Calculated properties

[r2SCAN] ZnS2C2N2 in #12, (101) surface (remark: perhaps lowered by a distortion): surface energy = 0.18 J/m²
[r²SCAN+U] tetragonal spinel cobalt manganite (remark: without LO-TO splitting): highest-frequency Γ mode without LO–TO splitting = 659 1/cm
[r²SCAN+rVV10] bismuth scandate in #15: crystallographic density Dx = 7.40 g/cm3, energy relative to the most stable decomposition products = 19 meV atom⁻¹, cohesive energy (E_coh) = 5.67 eV/atom
[the Wannier-Mott model (on r²SCAN's masses and permittivity)] chalcopyrite silver gallium sulfide (remark: by the Wannier-Mott model): calculated exciton binding energy included in the optical gap = 0.05 eV
[r²SCAN+rVV10] Tc3NbHf2 in #123: cell volume per atom = 16.6 Å^3/atom
[HSE06] GaBeCuSe3 in #122: calculated direct gap Eg^dir = 2.15 eV
[r²SCAN+rVV10] cubic Sn2K2O3: formation energy = -1.64 eV/atom
[HSE06] HfRb2O3 in #63: calculated direct gap Eg^dir = 5.08 eV
[PBEsol] Ga2La in #191: modulus of rigidity = 57 GPa, tensile modulus = 136 GPa
[r2SCAN] TaZr3N2 in #166: calculated band gap Eg = 0.00 eV
[Boltzmann equation in the hybrid HSE06] ordered Hg0.75Zn0.25Te in #121: off-diagonal share of the lattice thermal conductivity at 300 K in an HSE06 BTE calculation = 8.67 %, HSE06-BTE average phonon linewidth normalized by frequency at 300 K = 6.19 %
[r2SCAN] HgAg2SiO4 in #42, (100) surface: surface energy = 0.48 J/m²